compound; space group; theory; result
USnTe4; Cmc21; r2SCAN+rVV10; volume per atom 32.7 Å³/atom
orthorhombic Sc7Rh2S2; Imm2, orthorhombic; DFT-r2SCAN; "width of the hyperbolic frequency range 0.00 eV; interband ε_2 averaged over 800–2500 nm 36"
tetragonal Er2Cu2In; P4/mbm, tetragonal; DFT-r2SCAN; "elastic shear modulus 37.2 GPa; E-modulus 96.8 GPa; Poisson's coefficient ν 0.30; theoretical density 9.45 g/cm^3; bulk modulus 81.8 GPa; universal anisotropy index (5G_V/G_R + K_V/K_R − 6) 0.30"
triclinic Rb2Cu3(SeO3)4; P-1, triclinic; r2SCAN+U; magnetic moment 0.00 μ_B/atom
triclinic KMnAs2O7; P-1, triclinic; r2SCAN+U; "hole effective mass along a direction 6° from [1−10] 4.1 mₑ; hole effective mass along a direction 5° from [110] 6.1 mₑ"
triclinic C7H7N2O8Pr; P-1, triclinic; r2SCAN+rVV10; "average Bader volume of Pr 16.3 Å3; average Bader volume of C 7.5 Å3; average Bader volume of O 15.9 Å3; average Bader volume of N 14.0 Å3; average Bader volume of H 3.6 Å3"
triclinic C9H3F5O2; P-1, triclinic; r2SCAN+rVV10; "m*_DOS (electrons) 7.3 mₑ; CB effective density of states at room temperature 4.9e+20 cm⁻³; ΔE to next CB 0.10 eV; hole effective mass 3.4 mₑ; density of states effective mass of holes 4.1 mₑ; VB effective density of states at room temperature 2.1e+20 cm⁻³"
ZrTi2Pd3; P4/mmm; DFT-r2SCAN; "unscreened Drude ħω_p 4.84 eV; smallest principal Drude plasma energy ħω_p 4.76 eV; ħω of the lowest plasmon 11.50 eV; negative of the ratio of the real to the imaginary part of the permittivity at 633 nm 0.62; solar-weighted absorptance of an optically thick sample 35 %; T_vis of a 10 nm film 34 %"
monoclinic C5H9NO; P21/c, monoclinic; r2SCAN+rVV10 shifted to the HSE06 gap; "n (λ = 589 nm, E at 10° to c) 1.55; n_b(589 nm) 1.64; refractive index n at 11° from [100] (λ = 589 nm) 1.73"
hexagonal CuCr2O4H; P-6m2, hexagonal; r2SCAN+U; volume per atom 9.7 Å³/atom
Li2SbAsS4; Imma; DFT-r2SCAN; E_f -0.65 eV per atom
LiLuPdSi; F-43m; r2SCAN shifted to the HSE06 gap; "n_∞ 4.28; ε_∞ 18.3; refractive index at 589 nm 4.33; lowest photon energy with direct absorption coefficient α_dir ≥ 1 μm⁻¹ 1.20 eV; calculated onset energy in excess of the band gap E_g 0.51 eV; lowest photon energy with direct absorption coefficient α_dir ≥ 10 μm⁻¹ 1.22 eV"
hexagonal NbRuB; P-62m, hexagonal; DFT-r2SCAN; "closest Ru–B contact distance 2.23 Å; closest Nb–B contact distance 2.49 Å"
monoclinic KCu2(SeO4)2(OH)2; C2/m, monoclinic; DFT-r2SCAN; magnetic moment 0.00 μ_B/atom
tetragonal SrCoSn3; I4mm, tetragonal; DFT-r2SCAN; DOS at E_F 0.43 per eV per atom
Cs2Sn(IO3)6; R-3; DFT-r2SCAN; "hull distance 0.0 meV/atom; atomization energy per atom 3.08 eV per atom; theoretical density 5.05 g/cm^3; ΔE_f with SOC -0.719 eV per atom"